Bi2FeAlO6 (#146), +2% strain applied along the [0001] axis / PW91 (remark: doubtful) / electron effective mass: 8.42 m₀
ordered Ge0.5Si0.5O2 (#20) / PBE / electron effective mass: 0.54 m₀
ordered Sn0.5Si0.5O2 (#4) / PBE / electron effective mass: 0.60 m₀
AgLi3H8N4 (#82) / revTPSS / electron effective mass: 0.50 m₀
GeHf5N8 (#6) / PBE (remark: doubtful) / electron effective mass: 0.45 m₀
BiSbS3, 2D form / SCAN / electron effective mass: 0.16 m₀
ScInGa2O6 (R3), +1.5% biaxial strain in the (0001) plane / PBE / electron effective mass: 0.29 m₀
LiAgF4 (P21/c), +1.5% uniaxial strain along [100] / PBE+D3(BJ) (remark: doubtful) / electron effective mass: 3.33 m₀
ordered Hf0.25Zr0.25Ti0.5O2 (#119) / PBE / electron effective mass: 1.25 m₀
ordered Ba2ZnAs0.5P0.5Bi (#8), ε_biax = +3% in the (001) plane, all other strains zero / PBE+D3(BJ) / electron effective mass: 0.84 m₀
ScAlO3 (#12), +3% isotropic strain within the (001) plane / PBEsol (remark: doubtful) / electron effective mass: 1.55 m₀
AlBN2 (#164), under 2 GPa / PBE+D3(BJ) / electron effective mass: 0.68 m₀
Zn2TiGeO6 (#146) / PBEsol / electron effective mass: 1.58 m₀
perovskite KMgF3 / MS2 / electron effective mass: 0.51 m₀
6H-SiC / PBEsol / electron effective mass: 0.49 m₀; vs experimental value: electron mass 0.61 m_e (6H)
YTaO4 (#4), shear strain of +1.12% between the [001] and [010] directions / PBE / electron effective mass: 1.34 m₀
Li3PO4 (#62) / LDA / electron effective mass: 0.63 m₀
SeO2 (#26), ε_biax = +2% in the (001) plane, all other strains zero / PBE+D3(BJ) / electron effective mass: 0.97 m₀
Bi5SbTe9, 2D form / PBEsol / electron effective mass: 0.09 m₀
BaCaTi2O6 (Pmm2) / PBE / electron effective mass: 0.68 m₀
K6ZnSe4 (#186), ε_biax = +1.5% in the (0001) plane, all other strains zero / r2SCAN / electron effective mass: 0.32 m₀
ordered Sn0.25Ge0.25Si0.5O2 (#44), +1% strain applied along the [010] axis / PBEsol / electron effective mass: 0.30 m₀
Cs2CdPbBr6 (#225), -1% isotropic strain within the (001) plane / PBEsol / electron effective mass: 0.26 m₀
PtZnO2 (#129) / rev-vdW-DF2 (remark: doubtful) / electron effective mass: 0.20 m₀